Calculated properties

## K2CrF5 in #15
r2SCAN+U results
electron effective mass: 3.00 m_e

## Ti2Nb4In3C3 in #15
r2SCAN results
volume: 15.5 Å³/atom

## CsLaGe2Br8 in P-1
r2SCAN+rVV10 results
nearest neighbours (Ge–Br): 2.44 Å
nearest neighbours (La–Br): 2.90 Å
nearest neighbours (Cs–Br): 3.48 Å

## KLiPuO3 in #11
HSE06 results
theoretical least direct gap: 2.86 eV

## C11H16N2O3 in #2
r2SCAN+rVV10 results
nearest neighbours (H–N): 1.03 Å
nearest neighbours (C–H): 1.08 Å
nearest neighbours (C–O): 1.21 Å
nearest neighbours (C–C): 1.33 Å
nearest neighbours (C–N): 1.37 Å

## C9H8N2O in #2
r2SCAN+rVV10 results
nearest neighbours (H–N): 1.02 Å
nearest neighbours (C–H): 1.08 Å
nearest neighbours (C–O): 1.23 Å
nearest neighbours (C–N): 1.32 Å

## Na4In3AlS8 in #166
r2SCAN results
mean Bader basin volume (Na): 9.2 Å³
mean Bader basin volume (In): 14.8 Å³
mean Bader basin volume (Al): 5.2 Å³
mean Bader basin volume (S): 29.7 Å³

## Ba2CaIn2O6 in #139
r2SCAN results
formation energy: -2.45 eV/atom

## La4Bi2PTe in #10
r2SCAN+rVV10 results
elastic constant (C44): 50.9 GPa
elastic constant (C55): 50.5 GPa
elastic constant (C66): 36.8 GPa
elastic constant (C15): -21.1 GPa
elastic constant (C25): 20.7 GPa
elastic constant (C35): 0.2 GPa

## NbRh2Al3 in #123
r2SCAN results
nearest neighbours (Rh–Al): 2.56 Å
nearest neighbours (Nb–Al): 2.85 Å

## Na4InIr3S8 in R-3m
r2SCAN shifted to the HSE06 gap results
refractive index at 589 nm (across c): 3.05
refractive index at 589 nm (along c): 2.57

## LaZn2AsN in #63
r2SCAN results
resistivity times mean free path along worst axis: 172 ×10⁻¹⁶ Ω m²

## Ba2BiAs2 in #71
r2SCAN+rVV10 results
mean Bader charge (Ba): 1.26 e
mean Bader charge (Bi): -0.40 e
mean Bader charge (As): -1.06 e

## NdRh2P2 in #129
r2SCAN results
plasma frequency: 3.43 eV
rms Fermi velocity: 3.97 ×10⁵ m/s
resistivity times mean free path: 18.3 ×10⁻¹⁶ Ω m²
lowest plasma frequency: 2.62 eV
highest plasma frequency: 3.77 eV
resistivity times mean free path along best axis: 15.7 ×10⁻¹⁶ Ω m²

## ScPtZn3 in #221
r2SCAN results
bulk modulus: 120 GPa

## La6Ge2Se3S in #12
r2SCAN+rVV10 results
mean Bader charge (La): 1.59 e
mean Bader charge (Ge): -1.88 e
mean Bader charge (Se): -1.42 e
mean Bader charge (S): -1.50 e